Computed values

| Compound | Symmetry | Theory | Mean distance from the Cd site to its 4 nearest neighbours [Å] |
|---|---|---|---|
| CdCl₂H₈N₄ | C2/m | DFT-HSE06 | 2.395 |
| CdSSe₂Te₃Zn₅ | Pm | DFT-HSE06 | 2.697 |
| Sn2GeCdSe4 | Pm | r2SCAN+rVV10 | 2.749 |
| CdInLaSe₂Te | Pm | DFT-r2SCAN | 2.782 |